shorted metal-ferroelectric-metal structure of Pca2_1 Hf0.5Zr0.5O2(001) with Ti-terminated TiN(111) as top and bottom electrodes, film thickness 10 cation planes, ordered cation arrangement, misfit strain taken up by rock-salt TiN, sharp interfaces, no domain walls, P measured from cubic fluorite by TASK on r²SCAN+rVV10 geometries (remark: not checked against measurements; the film became distorted at an interface) -> through-thickness electric field in the film (positive along P, negative against it) -2.2 MV/cm